orthorhombic LuHf2Pt3Sn2Bi in C2221, no. 20 / r2SCAN / bulk modulus: 132 GPa